Relaxed structures from a DFT study of interstitial H near the interface of Si2N2O on Si(001)

They can include metastable forms and reference structures, such as a clean host or a free molecule. Learned potentials proposed many of the starting structures, and made any amorphous part.

A periodic cell (H17N100O50Si322, charge -1), relaxed in HSE06:
489
Lattice="11.5491 11.5491 0 -11.5491 11.5491 0 -0.0578 0.2343 28.0609" pbc="T T T"
O -4.21 7.489 0.094
O 7.341 7.488 0.094
N -0.223 0.225 0.168
N -0.222 11.775 0.167
N -8.045 14.873 0.371
N 3.506 14.874 0.37
Si -2.047 3.907 0.731
Si -5.008 11.498 0.678
Si 6.541 11.496 0.679
Si -2.048 15.462 0.729
Si -5.669 7.632 0.864
Si 5.882 7.633 0.864
Si 1.36 7.759 0.913
Si -10.17 11.878 0.897
Si 1.381 11.876 0.896
Si -6.448 15.241 0.942
Si 5.102 15.241 0.941
Si 1.358 19.308 0.913
Si -1.077 7.803 1.014
Si 9.702 11.649 0.985
Si -1.846 11.65 0.982
Si -1.079 19.354 1.018
Si 2.08 4.016 1.147
Si 2.08 15.563 1.146
Si -9.658 9.803 2.044
Si 1.894 9.803 2.044
Si -1.931 5.862 2.092
Si -5.59 9.649 2.097
Si 5.959 9.648 2.099
Si -5.735 13.357 2.126
Si 5.819 13.359 2.124
Si -1.93 17.415 2.1
Si 5.588 5.71 2.191
Si 5.583 17.26 2.194
Si -2.021 2.058 2.26
Si -1.793 9.68 2.257
Si -2.022 13.612 2.251
Si -1.797 21.229 2.264
Si 1.672 2.081 2.417
Si 1.92 5.976 2.372
Si 1.675 13.628 2.417
Si 1.918 17.524 2.371
Si -7.654 9.759 3.38
Si 3.898 9.759 3.382
Si -3.909 5.812 3.454
Si -7.745 13.464 3.493
Si 3.811 13.462 3.491
Si -3.91 17.368 3.46
Si -0.081 5.767 3.598
Si -3.767 9.619 3.571
Si 7.778 9.619 3.58
Si 0.09 9.747 3.621
Si -3.92 13.54 3.598
Si 7.629 13.534 3.605
Si -0.076 17.324 3.609
Si 0.089 21.296 3.623
Si 3.83 5.932 3.693
Si -0.193 13.596 3.74
Si 3.823 17.478 3.695
Si -0.188 2.039 3.75
Si -3.877 3.937 4.903
Si -3.868 7.704 4.915
Si -0.026 7.756 4.909
Si -7.688 7.898 4.918
Si 3.878 7.896 4.918
Si -7.725 11.592 4.891
Si -3.85 11.582 4.914
Si 3.841 11.595 4.891
Si 7.68 11.577 4.928
Si -7.715 15.432 4.871
Si 3.834 15.428 4.871
Si -3.876 15.487 4.902
Si -3.887 19.258 4.93
Si -0.024 19.315 4.924
Si -0.042 0.073 5.02
Si -0.045 11.632 5.007
Si -0.071 3.945 5.055
Si -0.07 15.494 5.056
Si 1.919 7.777 6.24
Si -2.006 3.937 6.342
Si 1.931 3.898 6.275
Si -5.784 7.802 6.3
Si -1.95 7.755 6.3
Si 5.761 7.844 6.334
Si -9.628 11.62 6.3
Si -5.793 11.611 6.256
Si -1.973 11.589 6.339
Si 1.922 11.627 6.268
Si 5.75 11.57 6.291
Si 9.57 11.591 6.339
Si 1.931 15.437 6.277
Si -5.804 15.49 6.251
Si -2.006 15.485 6.342
Si 5.745 15.482 6.252
Si -1.956 19.304 6.301
Si 1.919 19.335 6.274
Si 1.941 5.834 7.612
Si 5.737 5.851 7.628
Si 1.859 9.695 7.584
Si 5.762 13.55 7.603
Si -5.788 13.56 7.61
Si 1.938 17.375 7.613
Si 5.734 17.39 7.638
Si -1.961 5.844 7.69
Si -5.794 9.724 7.664
Si -1.973 9.675 7.698
Si 9.556 9.677 7.696
Si -9.627 13.546 7.653
Si -1.965 13.542 7.667
Si 1.927 13.537 7.654
Si 9.579 13.543 7.668
Si -1.965 17.393 7.692
Si 1.891 21.247 7.659
Si 5.628 9.723 7.761
Si -0.019 2.001 8.996
Si -3.899 5.835 9.027
Si 0.011 5.804 8.983
Si 3.833 5.801 9.009
Si -7.726 9.717 9.017
Si -3.898 9.721 9.047
Si 0.002 9.692 9.014
Si 7.614 9.722 9.032
Si -0.017 13.547 8.998
Si -7.702 13.566 8.995
Si -3.891 13.555 9.013
Si 3.858 13.591 8.993
Si 7.654 13.552 9.015
Si -3.904 17.387 9.027
Si 0.009 17.35 8.982
Si 3.822 17.376 9.015
Si -0.03 21.24 9.017
Si 3.541 9.721 9.212
H 2.143 9.728 10.16
Si 0.021 7.729 10.316
Si 0.008 19.273 10.32
Si 3.827 19.311 10.331
Si -0.015 0.093 10.362
Si -0.003 3.901 10.396
Si 3.845 7.704 10.355
Si -3.901 7.768 10.357
Si 7.652 7.775 10.352
Si -0.001 11.637 10.359
Si -7.71 11.672 10.366
Si -3.886 11.665 10.405
Si 3.859 11.732 10.395
Si 7.666 11.658 10.402
Si -7.734 15.445 10.415
Si -0.003 15.448 10.396
Si -3.887 15.453 10.41
Si 3.814 15.466 10.415
Si 7.661 15.451 10.411
Si -1.924 7.729 11.625
Si -1.932 19.279 11.63
Si -5.825 7.729 11.704
Si 5.74 7.717 11.71
Si 1.93 7.76 11.689
Si -9.634 11.713 11.72
Si -1.925 11.656 11.716
Si 1.924 11.721 11.723
Si 9.617 11.654 11.721
Si 1.92 19.31 11.691
Si -1.936 3.894 11.76
Si 1.894 3.9 11.817
Si -5.818 11.678 11.769
Si 5.748 11.693 11.779
Si -5.816 15.433 11.788
Si -1.936 15.442 11.76
Si 1.894 15.448 11.817
Si 5.733 15.433 11.789
Si -1.913 9.656 12.939
Si 1.917 9.745 12.94
Si -1.921 21.205 12.943
Si -9.641 9.743 12.951
Si -5.849 9.678 12.985
Si 5.695 9.679 12.98
Si -1.97 5.863 13.054
Si 1.915 5.875 13.115
Si -5.798 17.365 13.118
Si -1.973 17.41 13.055
Si 1.921 17.423 13.111
Si 5.747 17.369 13.109
Si -1.892 1.981 13.174
Si -1.89 13.529 13.173
Si -5.827 13.561 13.25
Si -9.66 13.544 13.257
Si 1.883 13.545 13.266
Si 5.726 13.567 13.261
Si -3.872 9.545 14.195
Si 7.668 9.546 14.197
Si -7.774 9.698 14.335
Si 3.772 9.699 14.336
Si 0.014 9.827 14.271
Si 0.002 21.376 14.275
Si -0.056 5.987 14.391
Si -0.055 17.543 14.386
Si -3.871 5.782 14.459
Si 3.848 5.801 14.503
Si -3.814 13.489 14.52
Si 7.737 13.496 14.528
Si -3.87 17.325 14.466
Si 3.852 17.353 14.503
Si -0.033 2.04 14.687
Si -7.759 13.534 14.702
Si 3.788 13.538 14.705
Si -0.033 13.595 14.692
Si -3.887 11.367 15.587
Si 7.66 11.369 15.588
Si -3.944 7.754 15.723
Si 3.777 7.805 15.715
Si -0.02 8 15.66
Si -3.947 19.303 15.724
Si 3.777 19.355 15.717
Si -0.02 19.55 15.664
Si -0.001 15.742 15.849
Si -3.732 3.898 15.897
Si -0.002 4.188 15.851
Si -7.751 11.44 15.906
Si 3.8 11.442 15.906
Si -0.107 11.493 15.936
Si -3.732 15.439 15.898
Si -0.107 23.043 15.939
Si 3.809 4.004 16.077
Si 3.81 15.554 16.079
Si -1.992 8.229 16.903
Si -5.701 10.687 16.889
Si 5.847 10.688 16.89
Si -1.995 19.777 16.904
Si 1.854 7.866 17.078
Si -5.893 8.174 17.051
Si 5.654 8.173 17.052
Si 1.854 19.415 17.08
Si -2.179 11.122 17.158
Si 9.367 11.122 17.159
Si -5.654 15.214 17.223
Si 5.896 15.218 17.224
Si -1.82 4.429 17.313
Si 1.801 4.64 17.321
Si -9.717 11.103 17.258
Si 1.832 11.104 17.257
Si -1.82 15.979 17.312
Si 1.802 16.191 17.321
N 1.689 6.301 18.025
N 1.908 9.445 17.98
N -2.446 9.595 18.043
N 9.103 9.595 18.044
O -2.261 12.552 18.004
O 9.289 12.551 18.006
N 1.689 17.852 18.026
N 1.908 20.994 17.981
H -1.505 3.363 18.285
N -5.464 13.739 18.259
N 6.087 13.741 18.259
H -1.493 14.913 18.28
O -6.22 7.256 18.417
O 5.329 7.255 18.418
O 1.501 3.498 18.483
Si -1.777 6.59 18.455
O 1.5 15.047 18.482
Si -1.779 18.139 18.457
N -9.607 12.206 18.608
N 1.941 12.206 18.608
N -5.244 16.233 18.623
N 6.308 16.235 18.624
Si -5.391 12.042 18.721
Si 6.158 12.043 18.721
N -3.283 7.164 19.087
N -3.285 18.713 19.088
Si 1.734 2.206 19.42
Si 5.503 5.972 19.416
Si 1.734 13.755 19.418
Si 5.504 17.522 19.417
Si -3.243 8.858 19.469
Si 8.305 8.858 19.47
Si -2.7 13.005 19.483
Si 8.849 13.005 19.485
Si -4.909 14.805 19.502
Si 6.641 14.806 19.503
N -0.525 7.044 19.638
N -6.687 11.213 19.602
N 4.862 11.214 19.602
N -0.526 18.594 19.639
Si 1.118 6.553 19.676
Si 1.664 9.451 19.683
Si -8.229 11.89 19.711
Si 3.32 11.891 19.71
Si 1.118 18.103 19.677
Si 1.664 21.001 19.685
H -3.639 6.685 19.907
O -4.726 9.394 19.93
O 6.823 9.395 19.931
N -4.053 12.029 19.874
N 7.496 12.03 19.875
H -3.641 18.234 19.908
N 4.11 5.131 19.995
O 0.09 9.65 20.037
N -8.176 13.598 19.97
N 3.373 13.599 19.968
N -3.307 14.562 19.962
N 8.242 14.562 19.965
N 4.111 16.681 19.995
O 0.089 21.2 20.036
N 2.112 7.905 20.336
N 2.111 19.455 20.337
O -1.427 12.72 20.443
O 10.122 12.72 20.445
N -9.017 10.623 20.61
N 2.533 10.622 20.609
Si -0.698 8.396 20.716
Si -6.03 10.017 20.748
Si 5.519 10.018 20.748
Si -7.43 14.963 20.659
Si 4.119 14.963 20.658
Si -0.699 19.947 20.716
N 1.344 5.312 20.78
O -5.284 6.475 20.825
O -5.84 14.667 20.841
O 5.709 14.668 20.841
N 1.344 16.861 20.78
O -5.284 18.023 20.825
N 0.808 2.491 20.933
N -2.314 8.799 20.934
N 0.808 14.04 20.932
N -2.315 20.348 20.935
Si 3 5.474 21.238
Si 3 17.023 21.238
N -6.816 8.596 21.433
N 4.733 8.596 21.433
Si -0.703 2.067 21.588
Si -4.055 11.887 21.589
Si 7.494 11.888 21.59
Si -0.703 13.617 21.586
Si -3.115 3.259 21.677
Si -3.115 14.808 21.675
O -1.506 3.492 21.782
Si 1.343 3.9 21.786
Si 3.081 8.132 21.8
O -1.506 15.041 21.781
Si 1.343 15.449 21.785
Si 3.081 19.682 21.801
N 3.059 3.88 21.875
N 3.06 15.43 21.874
N -5.523 11.141 21.99
N 6.026 11.141 21.991
H -3.854 4.432 22.122
Si -5.641 7.451 22.102
Si 5.908 7.451 22.101
H -3.855 15.981 22.12
O -0.036 8.175 22.186
O -0.035 19.727 22.185
Si -9.125 10.775 22.284
Si 2.424 10.775 22.283
N -2.84 10.978 22.339
N 8.709 10.979 22.34
N 3.069 6.583 22.508
Si -2.863 9.294 22.475
Si 8.686 9.295 22.475
N -3.508 13.317 22.484
N 8.041 13.318 22.486
N 3.069 18.133 22.509
N -4.377 8.473 22.737
N 7.172 8.473 22.737
O -7.935 11.718 22.74
O 3.614 11.718 22.741
O -10.466 11.435 22.839
O 1.083 11.435 22.838
N -8.965 9.252 22.985
N 2.583 9.252 22.985
N -0.796 1.42 23.208
Si -6.415 11.875 23.227
Si 5.134 11.875 23.227
N -0.796 12.97 23.206
N 0.8 4.26 23.433
Si -2.41 12.267 23.404
Si 9.139 12.267 23.405
N -6.387 13.585 23.392
N 5.162 13.585 23.391
H -5.512 14.088 23.413
H 6.037 14.088 23.413
N 0.801 15.809 23.433
N -6.165 6.391 23.468
N 5.383 6.391 23.467
H -4.755 8.806 23.623
H 6.792 8.807 23.622
Si -0.459 8.068 23.746
Si -0.459 19.618 23.745
Si 0.812 1.091 23.889
O -3.604 6.052 23.871
N -1.817 9.129 23.91
Si 0.813 12.64 23.887
O -3.604 17.6 23.87
N -1.817 20.678 23.91
Si 3.776 5.978 23.988
N -1.025 6.496 23.955
N -9.357 13.686 23.963
N 2.193 13.686 23.963
Si 3.775 17.527 23.988
N -1.024 18.045 23.953
Si -7.686 14.158 24.305
Si 3.864 14.159 24.305
N 3.489 4.321 24.442
Si -0.238 5.096 24.424
N 3.489 15.87 24.441
Si -0.237 16.646 24.423
Si -5.023 5.978 24.619
Si 2.182 9.348 24.64
Si -5.023 17.528 24.618
Si 2.182 20.898 24.641
Si 1.884 3.692 24.68
Si 1.884 15.241 24.679
Si -2.347 5.938 24.836
N 0.871 8.204 24.843
N -6.138 11.361 24.823
N 5.411 11.361 24.823
Si -2.346 17.487 24.835
N 0.871 19.754 24.843
H -9.8 10.682 24.936
H 1.748 10.681 24.935
N -3.02 11.578 24.905
N 8.528 11.577 24.906
N -1.677 4.354 25.028
N -1.677 15.903 25.027
H -6.35 10.423 25.134
H 5.199 10.423 25.134
Si -2.34 10.043 25.275
Si 9.209 10.043 25.276
O -5.003 16.039 25.255
O 6.548 16.039 25.257
N 3.205 6.797 25.401
O -10.988 12.262 25.447
O 0.56 12.263 25.446
N 3.205 18.347 25.401
O -8.115 9.303 25.744
O 3.434 9.303 25.744
O -5.113 7.138 25.764
O 6.437 7.137 25.763
N 0.692 5.51 25.861
Si 1.511 6.976 25.87
N 0.692 17.059 25.86
Si 1.51 18.525 25.869
N -7.425 13.629 25.971
N 4.124 13.629 25.971
O -3.46 9.196 26.107
O 8.088 9.196 26.107
Si -6.128 12.535 26.07
Si 5.421 12.535 26.071
N -4.682 13.512 26.142
N 6.867 13.512 26.143
O -2.646 6.684 26.247
O -2.644 18.235 26.245
N 1.636 3.234 26.343
O -1.136 10.495 26.278
N -1.754 13.293 26.329
N 9.796 13.291 26.329
N 1.636 14.783 26.343
O -1.136 22.043 26.278
Si -3.289 12.536 26.373
Si 8.259 12.535 26.375
Si -1.786 3.435 26.457
Si -0.573 12.029 26.543
Si 10.976 12.028 26.544
Si -1.786 14.986 26.457
Si -3.852 7.717 26.603
Si -4.669 15.175 26.612
Si 6.88 15.175 26.614
Si -3.851 19.266 26.603
Si 3.537 7.949 26.652
Si 3.536 19.498 26.652
Si -8.607 13.979 27.154
Si 2.942 13.979 27.154
Si 0.803 4.412 27.262
Si 0.803 15.962 27.261
N -3.173 3.879 27.378
N 1.978 7.662 27.39
N -3.174 15.433 27.375
N 1.976 19.211 27.39
O -6.097 11.678 27.463
O 5.452 11.677 27.463
O -5.758 15.764 27.605
O 5.793 15.771 27.606
N -0.758 3.989 27.702
O -6.851 8.018 27.735
O 4.7 8.018 27.734
H -1.538 8.169 27.663
N -0.759 15.541 27.701
H -1.541 19.721 27.667
O -9.145 12.561 27.797
O 2.405 12.561 27.795
N -3.408 11.845 28.006
N 8.142 11.845 28.008
